{"formula": "diffusion of the Co self-interstitial along the coincidence interface of B20 CoSi(001) with N-terminated TiN(111)", "case": "matched at 6:15 surface cells, rotated by 0°, TiN strained by 1.5% and -2.4%", "xc": "RPBE", "remark": "the same calculation in r2SCAN missed its lab check; an idealized interface; not relaxed in its magnetic state; the interface was relaxed in a higher electronic state", "defect segregation energy with respect to bulk CoSi (negative = bound) [eV]": -4.33}
{"formula": "diffusion of the Co vacancy along the coincidence interface of B20 CoSi(001) with Ta-terminated WC-type TaN(0001)", "case": "8:21 coincidence cell, rotation angle 0°, TaN strained by -0.5% and -1.5%", "xc": "r2SCAN", "remark": "this method missed its lab check; an idealized interface; the host has moments that may be an artifact; not relaxed in its magnetic state; the interface was relaxed in a higher electronic state", "defect segregation energy with respect to bulk CoSi (negative = bound) [eV]": -0.38}
{"formula": "diffusion of the Si vacancy along the coincidence interface of B20 CoSi(001) with two sheets of graphene", "case": "near-coincidence match of 4:15 surface cells, in-plane rotation 15°, misfit accommodated by straining graphene 0.8% and -3%", "xc": "r2SCAN+rVV10", "remark": "the same calculation in r2SCAN missed its lab check; an idealized interface; the host has moments that may be an artifact; the defect probably lies lower away from the interface; not relaxed in its magnetic state; the interface was relaxed in a higher electronic state", "defect segregation energy with respect to bulk CoSi (negative = bound) [eV]": -0.26}